First-principles data

- LiAl (lithium aluminide) (No. 51), spin-orbit: if heavy: anisotropic Eliashberg theory in r2SCAN superconducting temperature by anisotropic Eliashberg theory in r2SCAN, with any correction for spin-orbit coupling 0.0 K
- β-magnesium orthosilicate: DFT-r2SCAN bulk modulus 172 GPa [measured: bulk modulus 172.6 GPa (wadsleyite (β))]
- V5C2 (No. 15): DFT-r2SCAN density 6.25 g/cm³, energy above competing phases 42 meV/atom, cohesive energy 5.96 eV/atom, states at Fermi level 0.39 per eV per atom
- Zr4Mo4GeSiC6 (No. 187): DFT-r2SCAN formation energy -0.56 eV per atom
- YNiAl4Si2 (R-3m): DFT-r2SCAN volume 18.1 Å³ per atom
- Ca2AlGeO6(210) surface (No. 225): r2SCAN+rVV10 work function 5.22 eV
- Rb3Zn4As4Br(001) surface (No. 123): DFT-r2SCAN work function 1.85 eV
- Zn2W3O8 (No. 186), temperature: 300: DFT-r2SCAN lattice thermal conductivity in its best direction at 300 K by the Boltzmann equation in r2SCAN 14.34 W/(m K), mean lattice thermal conductivity with one isotope of each element at 300 K by the Boltzmann equation in r2SCAN 12.04 W/(m K), share of the heat-carrying phonons' scattering that is by four-phonon collisions at 300 K by the Boltzmann equation in r2SCAN 5.0 %, free path beyond which half of the heat is carried at 300 K by the Boltzmann equation in r2SCAN 85.9 nm, lattice thermal conductivity along a at 300 K by the Boltzmann equation in r2SCAN 14.34 W/(m K), lattice thermal conductivity along b at 300 K by the Boltzmann equation in r2SCAN 14.34 W/(m K)
- TiVRe2 (No. 225): DFT-r2SCAN formation energy -0.45 eV per atom
- KMo2O4 (No. 2), temperature: 900, bands: hse06, carriers: electrons, doping: 19: r2SCAN's bands fitted to HSE06's (with spin-orbit coupling) band gap of the bands used, in HSE06 with spin-orbit coupling 1.34 eV
- ZrSi2 (P42/nmc): DFT-PBEsol phonon-limited resistivity at 300 K along the best direction 16.58 μΩ cm, ratio of the highest to the lowest resistivity by direction 5.46, phonon-limited resistivity at 77 K by Ziman's formula 1.88 μΩ cm, rise of the phonon-limited resistivity with temperature at 300 K 0.412 % per K, Drude lifetime of the electrons at 300 K 22.8 fs, plasma energy in PBEsol 3.07 eV
- BaTaO2N (Pmc21): r2SCANh, of the electrons alone, at long wavelengths birefringence 0.207, refractive index 2.344
- SiSF8 (Cmm2): the Bethe-Salpeter equation for an X-ray absorption spectrum (on r2SCAN's bands) cross-section at the first peak of the S K edge by the Bethe-Salpeter equation 0.69 Mb
- Na3CuH4 (No. 121): DFT-HSE06 calculated least direct gap 3.51 eV, density 2.09 g/cm³
- Ga2GeTe (No. 31): r2SCAN+rVV10 shear modulus 32 GPa, Young's modulus 80 GPa
- TlNbO2F2 (Pc): DFT-r2SCAN formation energy -2.72 eV per atom